DFT results

When the cleavage of the Si–Si bond in the Si cluster model SiH(SiH3)2-SiH3 by aqueous F⁻ (3 added explicit waters, c(etchant) = 1 mol/L, direct no-adduct path instead of the lowest path located) is calculated with DLPNO-CCSD(T)/CBS//B3LYP-D4 plus ωB97M-V/SMD solvation (remark: this method missed its lab check), the largest free energy barrier at 25 °C measured from the reactants or any preceding minimum is 129.5 kJ mol⁻¹. We ran r2SCAN ΔSCF on H(i)-H(i) in wurtzite gallium nitride (charge 0, atom: N with 4 Ga at 1.94 to 1.98 Å, 2.2 Å from the defect) (remark: such values missed their lab check) and found that its ΔEB(N 1s) relative to the perfect crystal is -0.10 eV, its N 1s initial-state CLS vs. defect-free bulk is -0.07 eV and its final-state term of the N 1s CLS (referenced to the defect-free bulk) is -0.03 eV. We ran HSE06 + one-dimensional multiphonon theory on C(O) in β-gallium oxide (O site with 3 Ga ligands, mean bond length 1.91 Å, net spin moment 0 μB when the charge is +4 and 1 μB when it is +3, metastable geometry at charge +4) (remark: it has rearranged away from the named sites; one charge is never the lowest (negative U); an unsure charge correction; from an extrapolated curve; near or past the s-wave limit, so it only shows fast capture; such values missed their lab check badly, and real capture can be far faster) and found that its electron capture cross section by direct multiphonon emission at 300 K for the defect in charge state +4 is 1.1e-13 cm², its electron capture cross section by direct multiphonon emission at 150 K for the defect in charge state +4 is 1.5e-13 cm², its electron capture cross section by direct multiphonon emission at 450 K for the defect in charge state +4 is 1.1e-13 cm², its electron capture coefficient Cn at 300 K by direct multiphonon capture, initial charge state +4 is 2.5e-06 cm³/s and its Ea of the electron capture cross section around 300 K, defect initially in charge state +4 is 0.00 eV. When an isolated B⁰–Cs⁰ atom pair (lowest-energy electronic solution found, vs. two non-interacting atoms) is calculated with scalar-relativistic LDA (remark: not checked against measurements), the energy relative to the separated atoms at R = 1.2 Å is 28.63 eV, the energy relative to the separated atoms at R = 1.3 Å is 18.77 eV, the energy relative to the separated atoms at R = 1.4 Å is 12.25 eV, the energy relative to the separated atoms at R = 1.5 Å is 7.941 eV, the energy relative to the separated atoms at R = 1.6 Å is 5.050 eV and the energy relative to the separated atoms at R = 1.8 Å is 1.668 eV. When W(CO)6 on clean Rh(111) (coverage 1.01 per nm², reacted: split into WC4O4 (on Rh) and 2 × CO (on Rh), 2 W-C bonds opened) is calculated with vdW-DF2 (remark: the same calculation in r2SCAN+rVV10 missed its lab check; other products may be lower), the E_ads for reactive adsorption from the gas phase (negative if exothermic) is -2.01 eV. When the reaction O-H* + Ti(NMe2)4 → O-Ti(NMe2)3* + HNMe2 (first ligand exchange) on amorphous InGaZnO4 with 6.9×10¹⁴ OH/cm² (1.16 nm² simulation cell) is calculated with r2SCAN+rVV10 (remark: one patch of a glass that a learned potential made; other bonds change too), the ZPE(TS) − ZPE(initial state of the path) is -0.04 eV, the zero-point vibrational energy (ZPVE) correction to the TS energy, relative to the separated reactants is -0.06 eV and the zero-point vibrational energy (ZPVE) correction to the reaction energy between separated reactants and separated products is 0.01 eV. When a Zn atom (neighbours O at 1.91, 1.99, 2.00 and 2.03 Å; nearest metal Zn at 2.76 Å; 2.0 Å from the defect) at an O vacancy (charge +2; the missing O was bonded to 2 In, 1 Ga and 1 Zn; nearest metals Zn at 2.0 Å, In at 2.3 Å, In at 2.4 Å, Ga at 2.5 Å and Ga at 2.7 Å) in amorphous InGaZnO_x (In/Ga/Zn molar ratio 4/2/3) is calculated with r2SCAN ΔSCF (remark: not checked against measurements; a learned potential made the glass; without the cell's charged background, about 0.2 eV higher per unit of positive charge), the EB(Zn 2p) − ⟨EB(Zn 2p, defect-free film)⟩ is 0.46 eV. When an O atom (bonded to 3 In and 1 Ga; 2.71 Å from the defect) at an O vacancy holding one H (charge -1; as H on metal; the missing O was bonded to 3 In; nearest metals In at 1.7 Å, In at 1.9 Å, In at 2.4 Å, Ga at 3.4 Å and In at 3.4 Å) in a-InGaO (In:Ga = 1:1) is calculated with r²SCAN (remark: not checked against measurements; a learned potential made the glass; metals trap two of the electrons, and in HSE06 such forms are almost never as stable as charge +1; without the cell's charged background, about 0.2 eV higher per unit of positive charge; with the core hole its sign may differ), the initial-state O 1s core-level shift (CLS) from the mean O binding energy in the defect-free film is -0.07 eV and the initial-state O 1s core-level shift (CLS) from the same atom's binding energy in the pristine structure is -0.01 eV. When the band of the Ge-H stretch of GeH bonded to three Ge (3 modes per cell) at the reacting site after the step Ge-H* + Hf(NMe2)4 → Ge-Hf(NMe2)3* + HNMe2 on Ge(100)-(2×1), with one H on each dimer atom (1.3 nm² cell) is calculated with rev-vdW-DF2 (remark: the product may have lower forms), the mean bond length ⟨r⟩ of the stretching bonds is 1.563 angstrom. We ran LC-ωPBE on oxygen vacancy (V_O) close to the interface between amorphous SiO2 and amorphous InGaZnO4 (5.9 Å into the amorphous SiO2 from interface 2, total charge 0, reaction: Si-Si + a free H atom → Si• + H-Si, or a bridge of H) (remark: one path at one site in one model; not checked against measurements) and found that its energy of the initial state relative to the neutral site alone and a free H atom is 0.04 eV and its energy of the transition state relative to the neutral site alone and a free H atom is 0.13 eV. We ran r2SCAN-D4//ωB97X-D3(BJ) on the gas-phase dissociative ionization e⁻ + NMe2Pr → nPr⁺ (rearranged) + NMe2 + 2 e⁻ (parent molecule: N,N-dimethylpropylamine) and found that its 0 K thermochemical threshold energy is 10.11 eV. When polar orthorhombic (Pca21) HfO2 with Er on 6.25% of the cation sites and compensating vacancies on 1.56% of the O sites ((001) film at -2% biaxial strain, one quasi-random Hf30Er2O63 cell, single domain, axis 1 the long one and 3 along the polarization as counted from fluorite) is calculated with r2SCAN+rVV10 (remark: not checked against measurements), the elastic modulus C44 is 96 GPa, the elastic modulus C55 is 97 GPa and the elastic modulus C66 is 142 GPa. When AlCpCl adsorbed on Al/Ni-terminated NiAl(110) is calculated with rev-vdW-DF2 (remark: this method missed its lab check), the E_f (vs. Al(s), CH4(g), HCl(g), H2(g)) is 3.28 eV. When the aqueous cleavage of the Ge-O bond of GeH2(GeH3)-OH (a cluster model of germanium) by F⁻ (microsolvated by 3 extra waters, 1 mol/L etchant, associative route) is calculated with ωB97M-V/SMD//B3LYP-D4 (remark: this method missed its lab check), the ΔEel(separated reactants → reactant complex) is -38.4 kJ mol⁻¹, the electronic energy of the intermediate (IM, adduct) relative to the separated-reactant asymptote is -22.9 kJ mol⁻¹ and the electronic energy of the post-reaction complex with respect to the separated reactants is -23.8 kJ mol⁻¹. We ran r²SCAN on interstitial O in amorphous In-Zn oxide (In:Zn = 1:1) (charge -2, as an oxide ion, with O bonded to In at 2.06 Å, In at 2.08 Å, In at 2.10 Å) (remark: a learned potential made the glass) and found that its highest harmonic vibrational frequency of the defect atoms (host fixed) is 619 cm^-1 and its atoms-in-molecules (AIM) charge on that oxygen atom is -1.25 e. We ran r²SCAN on an O atom (of a hydroxyl; neighbours Ga at 1.88 Å (which has 4 O), Zn at 2.03 Å (4 O), Zn at 2.14 Å (6 O); H at 1.020 Å; 1.02 Å from the defect) at interstitial H (charge +1; as a hydroxyl; nearest metals Ga at 2.3 Å, Ga at 2.3 Å, Zn at 2.7 Å, In at 2.8 Å and Zn at 3.0 Å) in amorphous InGaZnO_x (In/Ga/Zn molar ratio 2/1/2) (remark: not checked against measurements; a learned potential made the glass; without the cell's charged background, about 0.2 eV higher per unit of positive charge; with the core hole its sign may differ) and found that its initial-state O 1s core-level shift (CLS) from the mean O binding energy in the defect-free film is 0.89 eV and its initial-state O 1s core-level shift (CLS) from the same atom's binding energy in the pristine structure is 0.45 eV. When an added oxygen atom in amorphous Ta4N (in one cell, at the most stable site, with nearby atoms Ta 2.11, Ta 2.12, Ta 2.14, Ta 2.16, Ta 2.20 Å away, without zero-point energy) is calculated with r²SCAN (remark: not checked against measurements; a learned potential made the glass), the solution energy per atom at the most stable site relative to triplet O2 gas is -4.34 eV. When a Si atom (in H6NSi2; bonded to 3 H and N; one of 2 alike) of reacted trisilylamine (split into SiH3 (on O) and H6NSi2 (on Zr)) on clean monoclinic ZrO2(-111) slab (adsorption density 0.75 nm⁻²) is calculated with PBEsol ΔSCF on r2SCAN+rVV10 geometries (remark: its lab check passed, but had no case like this; other products may be lower), the Si 2p3/2 XPS binding energy referred to the vacuum level of the surface before adsorption and calibrated to a single measured peak is 105.74 eV. When the step in which adsorbed WBr5 and adsorbed SiI3 react to give adsorbed WBr4 and adsorbed SiBrI3 on Si-terminated tetragonal WSi2(112) is calculated with RPBE//rev-vdW-DF2 (remark: this method puts whole depositions too far uphill; the surface itself rearranges; an adsorbate has partly split), the energy of reaction with all species adsorbed separately is -0.07 eV. When the reaction C6H4N3* + H2 → benzotriazole + H* at a full inhibitor layer of benzotriazole (bound by benzotriazole + NH2* → C6H4N3* + NH3; 3.4 per nm²) on amorphous Si3N4 with 4.3 NH2 and 4.3 NH per nm² (1.16 nm² cell, gas at 10 Pa) is calculated with transition-state theory on r2SCAN+rVV10 (remark: this method missed its lab check on layers' densities and losses; its edge-sharing tetrahedra may be unusually reactive; one patch of a glass that a learned potential made; the loss may only thin the layer; the slab has a lower form), the log10 of the site-normalised net rate (s⁻¹) at 150 °C, parallel reactions not considered is -25.1, the log10 of the site-normalised net rate (s⁻¹) at 250 °C, parallel reactions not considered is -19.9, the log10 of the site-normalised net rate (s⁻¹) at 350 °C, parallel reactions not considered is -16.3 and the log10 of the site-normalised net rate (s⁻¹) at 450 °C, parallel reactions not considered is -13.8. When the loss of one O atom from adsorbed OCHNCHC(O)O to the Cu(111) surface, leaving OCHNCHCO* and O* is calculated with rev-vdW-DF2, the transition-state C–O bond length for the bond being broken is 2.50 angstrom, the transition-state imaginary-mode wavenumber with immobile slab atoms, sign dropped is 41 cm^-1, the net Bader charge of the adsorbate at the transition state is -1.47 e and the ZPE(TS) − ZPE(reactant state) is -0.05 eV. We ran GGA-PBEsol on titanium disilicide (TiSi2) (Fddd) (C54 cell with b < a < c, fully relaxed shear deformation in the (011)[0-11] slip system) and found that its true stress in shear at 21% strain is 20.0 GPa, its true stress in shear at 23.4% strain is 20.5 GPa, its true stress in shear at 24.5% strain is 20.4 GPa, its true stress in shear at 26.2% strain is 19.6 GPa and its true stress in shear at 28% strain is 18.1 GPa. We ran r2SCAN+rVV10 on one triplet O2 molecule in hydrogenated amorphous SiCN with 39 atomic percent hydrogen (simulated as Si36N22C28H54) (at rest in the lowest-energy site of one cell, centered 2.31 Å from the nearest atom of the pristine glass, shortest contact O–H 2.39 Å) (remark: the glass is a bond-switching model; the search can miss sites where the gas takes an electron or reacts) and found that its highest harmonic vibrational wavenumber of the guest in the rigid glass is 1610 cm^-1, its 2nd highest guest harmonic frequency in the frozen-host approximation is 140 cm^-1, its harmonic wavenumber ν̃ of the 3rd highest guest mode in a rigid glass matrix is 120 cm^-1, its guest harm. vib. freq. (4th highest, glass fixed) is 80 cm^-1, its guest harm. vib. freq. (5th highest, glass fixed) is 60 cm^-1 and its guest harm. vib. freq. (6th highest, glass fixed) is 50 cm^-1. We ran HISS on a Si dangling bond bonded to two Si atoms and one Ge atom near the SiO2/strained Si0.5Ge0.5(001) interface, Si0.5Ge0.5 at the in-plane lattice constant of Si (0.8 Å from interface 2 on the Si0.5Ge0.5 side) (remark: one site in one model; the same calculation in HSE06 failed its lab check on Si and SiC) and found that its spacing of the (q/q−1) and (q+1/q) charge transition levels, U_eff = ε(q/q−1) − ε(q+1/q), at q = 0 is 1.14 eV.